Computed values

crystal	space group	system	theory	remark	result
amorphous phase of In-Ga-Zn-O with 1:1:2 cation stoichiometry	-	Zn atom (bonded to 3 O and 1 H; to 4 O without the defect; 1.87 Å from the defect) at an O vacancy holding one H (charge +1; as H on metal; the missing O was bonded to 1 Ga and 2 Zn; nearest metals Ga at 1.9 Å, Zn at 1.9 Å, Zn at 2.5 Å, Ga at 3.3 Å and Zn at 3.4 Å)	HSE06 on r²SCAN geometries	such values missed their lab check; a learned potential made the glass; the sign means little, as η is near 1	quadrupole coupling C_Q of ⁶⁷Zn 27.8 MHz
cubic NiAl	#221	Ti randomly substituted for Al, mean over directions with stationary atoms, defect-to-lattice-site ratio 6.1:100, or 12% of the aluminum positions	r²SCAN + Kubo-Greenwood on PBEsol geometries	-	residual resistivity 39.9 μΩ cm; residual resistivity per defect concentration 6.5 μΩ cm per % of sites
amorphous HfO2 with 6.7 OH per nm²	-	surface Hf atom (bonded to 6 O, and to N of the adsorbate; 3.1 Å below the adsorbate-free surface's top heavy atom; one of 2 alike) beside intact adsorbed NH, coverage 0.84 per nm²	HSE06 ΔSCF on r²SCAN+rVV10 geometries	its lab check passed, but had no case like this; one small patch, and a learned potential made the glass; its calibration, in a metal, may not carry over; a bond of the surface opens; less sure for a transition metal in a compound	core-level Hf 4f7/2 binding energy (from the vacuum level of the adsorbate-free surface, calibrated to one measured line) 20.56 eV
diamond (C)	-	substitutional As atom neighboring a substitutional Mg atom, charge 0, spin 1/2, about C3v symmetry, nucleus: C with 4 C at 1.49 to 1.55 Å, 4.84 Å from the atom with the most spin, mean of 3 alike	PBEsol on HSE06 geometries	-	isotropic ¹³C hyperfine coupling a 4.63 MHz; axial ¹³C hyperfine coupling b (A∥ = a + 2b) 0.86 MHz; net spin on the atom (in its Voronoi cell) 0.007 electrons
clean diamond(001)-2×1 slab	-	neutral P atom on C's site, 1.01 nm² slab cell	rev-vdW-DF2//r²SCAN+rVV10	r2SCAN+rVV10 missed its lab check; a carrier lies partly on the slab's underside; a structure isn't fully relaxed; its electronic state is in doubt; the reference's carrier lies at the surface, so it depends on that one's depth	segregation energy from the ninth atomic layer to the second atomic layer (negative if favourable) -3.03 eV
hydrogen interstitial near the heterointerface of an amorphous Al2O3 film on amorphous SiO2	-	on the a-Al2O3 side, 2.6 Å from interface 1, bonds: 1 O at charge +1, 2 Al at charge -1	HSE	one site in one model; a metastable level; includes a wider rearrangement of the stack; the H stays a proton, with its electrons on the stack's own atoms; its depth differs with its charge; this method missed its lab check; includes rebonding	vertical level above valence band of amorphous Al2O3 (charge 0 to -1) 5.87 eV; relaxation energy after the vertical transition (charge 0 to -1) 3.48 eV; mass-weighted displacement ΔQ between the charge states (0/-1) 19.5 amu^½ Å
diamond cubic Si	#227	substitutional Au atom neighboring a substitutional In atom, charge -1, spin 1/2, about Cs symmetry, nucleus: Si with 3 Si at 2.33 to 2.36 Å and 1 In at 2.54 Å, 4.57 Å from the atom with the most spin, mean of 2 alike	PBEsol on HSE06 geometries	-	net spin on the atom (in its Voronoi cell) 0.031 electrons
amorphous phase of In-Ga-Zn-O with 2:3:1 cation stoichiometry	-	In atom (bonded to 5 O at 2.07 to 2.34 Å), undefected host, quenched structure no. 8	r²SCAN with semicore states	such values missed their lab check, which had only other elements; a learned potential made the glass	quadrupole coupling C_Q of ¹¹⁵In 339 MHz